Ni$_{4}$Ti$_{3}$ in R-3, #148, point defect $\mathrm{Si_{Ti}}$, 1 in 12 by r2SCAN => ΔE$_{sub}$ -0.44 eV
Cu$_{3}$MoSe$_{4}$ in P-43m, #215, point defect $\mathrm{S_{Se}}$, 1 in 16 by HSE06 => ΔE$_{sub}$ -0.17 eV
Cd2Zn3SSe4 in R3m, Mg substituting for Cd (next to 3 S and 1 Se), 1 in 8 by PBEsol => ΔE$_{sub}$ -1.48 eV
SnHgCu$_{2}$Te$_{4}$ in I-42m, #121, point defect $\mathrm{Sc_{Sn}}$, 1 in 4 by MACE-MPA-0 (machine-learned potential) => ΔE$_{sub}$ -1.67 eV